Relaxed structures from a DFT study of PtF4 adsorbed on Pt(111)

They can include metastable forms and reference structures, such as a clean host or a free molecule. Learned potentials proposed many of the starting structures, and made any amorphous part.

A slab (F4Pt77), relaxed in rev-vdW-DF2 with the first 38 atoms held:
81
Lattice="12.1874 0 0 -6.0937 10.5546 0 0 0 22.5" pbc="T T F"
Pt 0 0 6
Pt 4.811 0.555 6
Pt 9.622 1.111 6
Pt 2.245 1.667 6
Pt 7.056 2.222 6
Pt -0.321 2.777 6
Pt 4.49 3.333 6
Pt 9.301 3.889 6
Pt 1.924 4.444 6
Pt 6.735 5 6
Pt -0.641 5.555 6
Pt 4.169 6.111 6
Pt -3.207 6.666 6
Pt 1.604 7.222 6
Pt 6.414 7.777 6
Pt -0.962 8.333 6
Pt 3.849 8.888 6
Pt -3.528 9.444 6
Pt 1.283 9.999 6
Pt 3.207 0.37 8.283
Pt 8.018 0.926 8.283
Pt 0.641 1.481 8.283
Pt 5.452 2.037 8.283
Pt 10.263 2.592 8.283
Pt 2.886 3.148 8.283
Pt 7.697 3.703 8.283
Pt 0.321 4.259 8.283
Pt 5.132 4.814 8.283
Pt -2.245 5.37 8.283
Pt 2.566 5.925 8.283
Pt 7.377 6.481 8.283
Pt 0 7.036 8.283
Pt 4.811 7.592 8.283
Pt -2.566 8.147 8.283
Pt 2.245 8.703 8.283
Pt -5.132 9.258 8.283
Pt -0.321 9.814 8.283
Pt 4.49 10.369 8.283
Pt 1.62 0.18 10.542
Pt 6.427 0.741 10.545
Pt 11.24 1.283 10.537
Pt 3.857 1.857 10.531
Pt 8.673 2.401 10.542
Pt 1.294 2.957 10.535
Pt 6.104 3.521 10.535
Pt -1.272 4.059 10.53
Pt 3.541 4.631 10.542
Pt 8.351 5.181 10.541
Pt 0.976 5.735 10.544
Pt 5.785 6.299 10.538
Pt -1.592 6.847 10.535
Pt -4.155 7.959 10.549
Pt 0.665 8.516 10.537
Pt 5.466 9.069 10.534
Pt -1.911 9.624 10.538
Pt 3.206 7.401 10.575
Pt 2.885 10.181 10.574
Pt 0.041 0.006 12.842
Pt 4.818 0.596 12.806
Pt 9.686 1.138 12.844
Pt 2.274 1.671 12.84
Pt 7.093 2.258 12.827
Pt -0.279 2.772 12.835
Pt 4.529 3.341 12.84
Pt 9.33 3.893 12.838
Pt 1.966 4.42 12.827
Pt 6.768 5.01 12.839
Pt -0.624 5.516 12.803
Pt 4.237 6.097 12.848
Pt -3.187 6.659 12.84
Pt 1.701 7.195 12.85
Pt 6.455 7.781 12.845
Pt -0.946 8.332 12.763
Pt 3.93 8.898 12.843
Pt -3.511 9.458 12.844
Pt 1.368 10.047 12.847
F 1.128 7.18 15.017
F 0.812 9.92 15.015
Pt -0.452 8.386 15.268
F -1.618 6.869 15.533
F -1.932 9.6 15.532

A slab (F4Pt77), relaxed in rev-vdW-DF2 with the first 38 atoms held:
81
Lattice="12.1874 0 0 -6.0937 10.5546 0 0 0 22.5" pbc="T T F"
Pt 0 0 6
Pt 4.811 0.555 6
Pt 9.622 1.111 6
Pt 2.245 1.667 6
Pt 7.056 2.222 6
Pt -0.321 2.777 6
Pt 4.49 3.333 6
Pt 9.301 3.889 6
Pt 1.924 4.444 6
Pt 6.735 5 6
Pt -0.641 5.555 6
Pt 4.169 6.111 6
Pt -3.207 6.666 6
Pt 1.604 7.222 6
Pt 6.414 7.777 6
Pt -0.962 8.333 6
Pt 3.849 8.888 6
Pt -3.528 9.444 6
Pt 1.283 9.999 6
Pt 3.207 0.37 8.283
Pt 8.018 0.926 8.283
Pt 0.641 1.481 8.283
Pt 5.452 2.037 8.283
Pt 10.263 2.592 8.283
Pt 2.886 3.148 8.283
Pt 7.697 3.703 8.283
Pt 0.321 4.259 8.283
Pt 5.132 4.814 8.283
Pt -2.245 5.37 8.283
Pt 2.566 5.925 8.283
Pt 7.377 6.481 8.283
Pt 0 7.036 8.283
Pt 4.811 7.592 8.283
Pt -2.566 8.147 8.283
Pt 2.245 8.703 8.283
Pt -5.132 9.258 8.283
Pt -0.321 9.814 8.283
Pt 4.49 10.369 8.283
Pt 6.418 0.736 10.535
Pt 11.225 1.289 10.537
Pt 3.841 1.853 10.536
Pt 8.656 2.398 10.534
Pt 1.274 2.959 10.535
Pt 6.093 3.513 10.538
Pt -1.289 4.062 10.536
Pt 3.525 4.626 10.541
Pt 0.966 5.736 10.534
Pt 5.769 6.29 10.54
Pt -1.607 6.84 10.534
Pt 3.207 7.403 10.543
Pt 0.635 8.512 10.547
Pt 5.451 9.069 10.54
Pt -1.929 9.632 10.535
Pt 2.886 10.176 10.543
Pt 1.606 0.167 10.561
Pt 8.338 5.192 10.559
Pt -4.165 7.957 10.578
Pt 12.154 0.009 12.842
Pt 4.82 0.6 12.806
Pt 9.618 1.105 12.839
Pt 2.236 1.703 12.833
Pt 7.057 2.224 12.836
Pt -0.325 2.765 12.84
Pt 4.485 3.346 12.839
Pt 9.297 3.849 12.833
Pt 1.925 4.442 12.838
Pt 6.705 4.986 12.839
Pt -0.622 5.514 12.805
Pt 4.16 6.108 12.843
Pt -3.234 6.599 12.85
Pt 1.621 7.211 12.841
Pt 6.378 7.772 12.833
Pt -0.947 8.334 12.769
Pt 3.841 8.888 12.845
Pt 1.296 10.009 12.838
Pt -3.574 9.502 12.85
F -2.735 6.742 15.023
F -3.058 9.46 15.023
Pt -1.464 8.271 15.276
F 0.02 7.066 15.547
F -0.305 9.793 15.543

A slab (F4Pt77), relaxed in rev-vdW-DF2 with the first 38 atoms held:
81
Lattice="12.1874 0 0 -6.0937 10.5546 0 0 0 22.5" pbc="T T F"
Pt 0 0 6
Pt 4.811 0.555 6
Pt 9.622 1.111 6
Pt 2.245 1.667 6
Pt 7.056 2.222 6
Pt -0.321 2.777 6
Pt 4.49 3.333 6
Pt 9.301 3.889 6
Pt 1.924 4.444 6
Pt 6.735 5 6
Pt -0.641 5.555 6
Pt 4.169 6.111 6
Pt -3.207 6.666 6
Pt 1.604 7.222 6
Pt 6.414 7.777 6
Pt -0.962 8.333 6
Pt 3.849 8.888 6
Pt -3.528 9.444 6
Pt 1.283 9.999 6
Pt 3.207 0.37 8.283
Pt 8.018 0.926 8.283
Pt 0.641 1.481 8.283
Pt 5.452 2.037 8.283
Pt 10.263 2.592 8.283
Pt 2.886 3.148 8.283
Pt 7.697 3.703 8.283
Pt 0.321 4.259 8.283
Pt 5.132 4.814 8.283
Pt -2.245 5.37 8.283
Pt 2.566 5.925 8.283
Pt 7.377 6.481 8.283
Pt 0 7.036 8.283
Pt 4.811 7.592 8.283
Pt -2.566 8.147 8.283
Pt 2.245 8.703 8.283
Pt -5.132 9.258 8.283
Pt -0.321 9.814 8.283
Pt 4.49 10.369 8.283
Pt 1.595 0.176 10.531
Pt 6.412 0.724 10.549
Pt 11.218 1.284 10.537
Pt 3.845 1.836 10.541
Pt 8.658 2.391 10.535
Pt 1.277 2.947 10.541
Pt 6.096 3.499 10.538
Pt 3.53 4.611 10.536
Pt 0.963 5.723 10.546
Pt 5.774 6.276 10.541
Pt -1.608 6.827 10.537
Pt 3.216 7.39 10.53
Pt -4.171 7.946 10.545
Pt 0.641 8.503 10.537
Pt 5.452 9.06 10.534
Pt -1.925 9.615 10.536
Pt 2.884 10.167 10.542
Pt -1.277 4.072 10.575
Pt 8.342 5.182 10.574
Pt 4.802 0.547 12.842
Pt 9.618 1.073 12.841
Pt 2.243 1.641 12.84
Pt 7.048 2.19 12.842
Pt -0.319 2.707 12.846
Pt 4.487 3.303 12.839
Pt 9.279 3.813 12.843
Pt 1.943 4.397 12.828
Pt 6.699 4.951 12.845
Pt 4.167 6.075 12.839
Pt -3.268 6.594 12.849
Pt 1.643 7.197 12.802
Pt 6.383 7.755 12.827
Pt -0.963 8.32 12.762
Pt 3.85 8.862 12.838
Pt -3.559 9.449 12.804
Pt 1.295 9.979 12.842
Pt 6.082 10.522 12.837
Pt -0.636 5.453 12.85
F -0.459 5.999 15.014
F -2.993 7.09 15.014
Pt -1.16 7.859 15.267
F 0.629 8.536 15.533
F -1.898 9.624 15.534
